Calculated properties

Sb₂SeTe₂, freestanding sheet
functional: DFT (r2SCAN)
remark: doubtful
ionization potential: 5.0 eV

TiSe₂ (titanium diselenide), freestanding sheet
functional: GFN1-xTB (tight binding)
remark: doubtful: so small a gap may close between the k-points
computed band gap: 0.0 eV

ordered Ga₁.₅Al₀.₅O₃ [No. 146], +2% biaxial strain parallel to (0001)
functional: PET-OMat-S (machine-learned potential)
energy relative to the unstrained cell: 10.42 meV/atom
mean in-plane stress, positive in tension: 8.398 GPa

In₃B₂AlSb₆ [No. 21]
functional: SevenNet-0 (machine-learned potential)
remark: doubtful: it relaxed to a cell whose proportions differ from the given one's by over 8%
bulk modulus: 47 GPa